We ran hybrid DFT (HSE06) on Zr on Hf's site next to a vacancy of O in monoclinic HfO2 [P21/c] (on the O site with 3 Hf neighbours at a mean 2.08 Å, net spin 1 μB at charge +1 and 0 μB at charge 0, in a metastable form at charge 0) (remark: the host also self-traps holes; such energies were too low in their lab check) and found that its vertical emission energy for radiative hole capture at charge state 0 is 3.07 eV and its vertical photoionization energy for hole emission from charge state +1 is 5.08 eV.
We ran hybrid DFT (HSE06) on a pair made of a C interstitial defect and a H interstitial defect (C(i)–H(i)) in Si (net spin moment: 0 μB for charge +1, 1 μB for charge 0) (remark: such energies were too low in their lab check) and found that its vertical photoluminescence energy for electron capture at charge +1 is 0.47 eV, its vertical absorption energy for exciting an electron from the defect at charge 0 to the conduction band is 0.75 eV, its vertical emission energy for radiative hole capture at charge state 0 is 0.39 eV and its vertical photoionization energy for hole emission from charge state +1 is 0.67 eV.
When a pair made of a Si-on-N antisite and a N vacancy defect (Si(N)–Vac(N)) in β-Si3N4 (3-fold Si-coordinated N site (mean distance 1.74 Å) and 3-fold Si-coordinated N site (mean distance 1.74 Å), total magnetic moment 0 μB for q = 0 and 1 μB for q = -1, metastable configuration for q = 0) is calculated with DFT (r2SCAN) (remark: one charge is never the lowest (negative U); such energies were too low in their lab check), the vertical photoluminescence energy for electron capture at charge 0 is 2.08 eV, the vertical absorption energy for exciting an electron from the defect at charge -1 to the conduction band is 3.44 eV, the vertical emission energy for radiative hole capture at charge state -1 is 1.55 eV and the vertical photoionization energy for hole emission from charge state 0 is 2.91 eV.
When Rh on Ga's site in wurtzite GaN [P63mc] (net spin 2 μB at charge 0 and 3 μB at charge -1) is calculated with DD-r2SCAN (remark: such values missed their lab check), the vertical photoluminescence energy for electron capture at charge 0 is 0.88 eV, the vertical absorption energy for exciting an electron from the defect at charge -1 to the conduction band is 2.19 eV, the vertical emission energy for radiative hole capture at charge state -1 is 1.50 eV and the vertical photoionization energy for hole emission from charge state 0 is 2.81 eV.
When a Fe interstitial defect (Fe(i)) in 4H-SiC (total magnetic moment 3 μB for q = +1 and 2 μB for q = 0, metastable configuration at q = +1) is calculated with DD-r2SCAN (remark: such values missed their lab check), the vertical photoluminescence energy for electron capture at charge +1 is 1.35 eV, the vertical absorption energy for exciting an electron from the defect at charge 0 to the conduction band is 2.12 eV, the vertical emission energy for radiative hole capture at charge state 0 is 1.38 eV and the vertical photoionization energy for hole emission from charge state +1 is 2.15 eV.
When an Os-for-Zr substitution (Os(Zr)) in baddeleyite (ZrO2) (net spin moment: 1 μB for charge -1, 0 μB for charge -2) is calculated with hybrid DFT (HSE06) (remark: the host also self-traps holes; such energies were too low in their lab check), the vertical emission energy for radiative hole capture at charge state -2 is 3.29 eV.
We ran DD-r2SCAN on an oxygen divacancy (Vac(O)–Vac(O)) in InGaZnO4 [#10] (cation-ordered cell, pair of O sites: 1 Ga + 3 In neighbours, average bond length 2.15 Å, and 1 Ga + 3 In neighbours, average bond length 2.15 Å, M = 1 μB at charge +3, M = 0 μB at charge +2) (remark: one charge is never the lowest (negative U); such values missed their lab check) and found that its vertical photoluminescence energy for electron capture at charge +3 is 1.04 eV, its vertical absorption energy for exciting an electron from the defect at charge +2 to the conduction band is 3.12 eV, its vertical emission energy for radiative hole capture at charge state +2 is 0.96 eV and its vertical photoionization energy for hole emission from charge state +3 is 3.04 eV.
When interstitial H in C [Fd-3m] (net spin 1 μB at charge 0 and 0 μB at charge -1) is calculated with DFT (r2SCAN) (remark: such energies were too low in their lab check), the vertical photoluminescence energy for electron capture at charge 0 is 0.89 eV, the vertical absorption energy for exciting an electron from the defect at charge -1 to the conduction band is 1.10 eV, the vertical emission energy for radiative hole capture at charge state -1 is 3.26 eV and the vertical photoionization energy for hole emission from charge state 0 is 3.47 eV.